DFT results

KHf8B18 (P6/mmm)
functional: r2SCAN
density: 9.87 g/cm³
energy above competing phases: 46 meV/atom
cohesive energy: 6.96 eV/atom
states at Fermi level: 0.11 per eV per atom

BaLaF₅ (C2/c, no. 15)
functional: r²SCAN+U
density: 5.33 g/cm³
energy above competing phases: 30 meV/atom

In₃₁TcO₃₂ (P4mm, no. 99)
functional: r2SCAN
density: 5.93 g/cm³
energy above competing phases: 45 meV/atom
cohesive energy: 4.19 eV/atom

CsRbKSnBS₅ (P1̄, no. 2)
functional: r²SCAN+rVV10
density: 3.17 g/cm³
energy above competing phases: 15 meV/atom
cohesive energy: 3.85 eV/atom

Sc₂GaTe (I4₁/amd, no. 141)
functional: r2SCAN
density: 5.28 g/cm³
energy above competing phases: 7 meV/atom
cohesive energy: 4.31 eV/atom
states at Fermi level: 0.67 per eV per atom

Li₂AgI₃ (Cmc2₁, no. 36)
functional: r²SCAN+rVV10
density: 4.22 g/cm³
energy above competing phases: 10 meV/atom
cohesive energy: 2.79 eV/atom

La₃Mg₃Ni₂Ga (P6̄2m, no. 189)
functional: PBEsol
density: 5.63 g/cm³
states at Fermi level: 0.56 per eV per atom

SrZr4N5 (C2/m)
functional: PBEsol
density: 6.86 g/cm³
energy above competing phases: 60 meV/atom
states at Fermi level: 0.25 per eV per atom